Calculated properties

According to r2SCAN, orthorhombic Mg2HgSe3 (space group Cmc21) (temperature: 300) has a lattice thermal conductivity in its best direction at 300 K by the Boltzmann equation in r2SCAN of 1.83 W/(m K), a mean lattice thermal conductivity with one isotope of each element at 300 K by the Boltzmann equation in r2SCAN of 1.50 W/(m K), a share of the heat-carrying phonons' scattering that is by four-phonon collisions at 300 K by the Boltzmann equation in r2SCAN of 29.4 %, a free path beyond which half of the heat is carried at 300 K by the Boltzmann equation in r2SCAN of 54.7 nm, a lattice thermal conductivity along a at 300 K by the Boltzmann equation in r2SCAN of 1.28 W/(m K) and a lattice thermal conductivity along b at 300 K by the Boltzmann equation in r2SCAN of 1.31 W/(m K).
At the r2SCAN level, orthorhombic SrSn2O3 (space group Pnma) shows a lattice thermal conductivity in its best direction at 300 K by the Boltzmann equation in r2SCAN of 5.80 W/(m K).
At the r2SCAN level, rhombohedral Zn4Se3S (space group R3m) shows a lattice thermal conductivity in its best direction at 300 K by the Boltzmann equation in r2SCAN of 16.01 W/(m K).
According to r²SCAN+rVV10, monoclinic TlYP2Se6 (space group P21) has a lattice thermal conductivity in its best direction at 300 K by the Boltzmann equation in r2SCAN of 0.86 W/(m K).
At the r2SCAN level, tetragonal In3GaP4 (space group I-42m) (temperature: 300) shows a lattice thermal conductivity in its best direction at 300 K by the Boltzmann equation in r2SCAN of 43.00 W/(m K), a mean lattice thermal conductivity with one isotope of each element at 300 K by the Boltzmann equation in r2SCAN of 42.81 W/(m K), a share of the heat-carrying phonons' scattering that is by four-phonon collisions at 300 K by the Boltzmann equation in r2SCAN of 21.2 %, a free path beyond which half of the heat is carried at 300 K by the Boltzmann equation in r2SCAN of 497.8 nm, a lattice thermal conductivity along a at 300 K by the Boltzmann equation in r2SCAN of 43.00 W/(m K) and a lattice thermal conductivity along b at 300 K by the Boltzmann equation in r2SCAN of 43.00 W/(m K).
According to r2SCAN, orthorhombic Hg2ZnTe3 (space group Imm2) (temperature: 300, grain: 50) has a lattice thermal conductivity in its best direction at 300 K by the Boltzmann equation in r2SCAN of 1.06 W/(m K), a mean lattice thermal conductivity with one isotope of each element at 300 K by the Boltzmann equation in r2SCAN of 0.93 W/(m K), a share of the heat-carrying phonons' scattering that is by four-phonon collisions at 300 K by the Boltzmann equation in r2SCAN of 31.5 %, a free path beyond which half of the heat is carried at 300 K by the Boltzmann equation in r2SCAN of 46.1 nm, a lattice thermal conductivity along a at 300 K by the Boltzmann equation in r2SCAN of 1.06 W/(m K) and a lattice thermal conductivity along b at 300 K by the Boltzmann equation in r2SCAN of 0.80 W/(m K).
At the r²SCAN+rVV10 level, Ca2TeCl2 (space group P-3m1) shows a lattice thermal conductivity in its best direction at 300 K by the Boltzmann equation in r2SCAN of 2.25 W/(m K).
According to r2SCAN, monoclinic Y2GeO5 (space group C2/c) (temperature: 300) has a lattice thermal conductivity in its best direction at 300 K by the Boltzmann equation in r2SCAN of 3.14 W/(m K), a mean lattice thermal conductivity with one isotope of each element at 300 K by the Boltzmann equation in r2SCAN of 3.04 W/(m K), a share of the heat-carrying phonons' scattering that is by four-phonon collisions at 300 K by the Boltzmann equation in r2SCAN of 8.7 %, a free path beyond which half of the heat is carried at 300 K by the Boltzmann equation in r2SCAN of 18.4 nm, a lattice thermal conductivity along a at 300 K by the Boltzmann equation in r2SCAN of 3.09 W/(m K) and a lattice thermal conductivity along b at 300 K by the Boltzmann equation in r2SCAN of 3.14 W/(m K).
At the r²SCAN+rVV10 level, tetragonal BeSiSb2 (space group I-42d) shows a lattice thermal conductivity in its best direction at 300 K by the Boltzmann equation in r2SCAN of 82.12 W/(m K).
At the r2SCAN level, CaMg2F6 (space group C2/m) shows a lattice thermal conductivity in its best direction at 300 K by the Boltzmann equation in r2SCAN of 6.56 W/(m K).
According to r2SCAN, tetragonal MgMnTe2 (space group I-42d) (temperature: 300) (remark: without scattering by spins) has a lattice thermal conductivity in its best direction at 300 K by the Boltzmann equation in r2SCAN of 12.36 W/(m K), a mean lattice thermal conductivity with one isotope of each element at 300 K by the Boltzmann equation in r2SCAN of 12.61 W/(m K), a lattice thermal conductivity along a at 300 K by the Boltzmann equation in r2SCAN of 12.36 W/(m K), a lattice thermal conductivity along b at 300 K by the Boltzmann equation in r2SCAN of 12.36 W/(m K) and a lattice thermal conductivity along c at 300 K by the Boltzmann equation in r2SCAN of 12.05 W/(m K).
According to r²SCAN+rVV10, cubic In3GaSb4 (space group P-43m) has a lattice thermal conductivity in its best direction at 300 K by the Boltzmann equation in r2SCAN of 11.83 W/(m K).
According to r²SCAN+rVV10, rhombohedral AlSiTe (space group R-3m) has a lattice thermal conductivity in its best direction at 300 K by the Boltzmann equation in r2SCAN of 31.46 W/(m K).
At the r²SCAN+rVV10 level, monoclinic LaY3S6 (space group P21/m) shows a lattice thermal conductivity in its best direction at 300 K by the Boltzmann equation in r2SCAN of 5.13 W/(m K).
At the r2SCAN level, tetragonal ZnGaAlTe4 (space group I-4) shows a lattice thermal conductivity in its best direction at 300 K by the Boltzmann equation in r2SCAN of 6.72 W/(m K) and a share of the lattice thermal conductivity in r2SCAN at 300 K that is left in grains of 50 nm of 37.7 %.
At the r2SCAN level, LuPtF7 (space group P21/c) shows a lattice thermal conductivity in its best direction at 300 K by the Boltzmann equation in r2SCAN of 2.49 W/(m K).